Within r2SCAN, interstitial Mo in B-Nb2O5 (space group C2/c) (remark: the spin is unsure; a lower state may be missing) is found to have an unpaired electron count at charge +6 of 0.0, an unpaired electron count at charge +1 of 1, an unpaired electron count at charge 0 of 0.0 and a Mo site-projected magnetic moment inside the PAW augmentation sphere, defect charge +1 of 0.77 Bohr magnetons.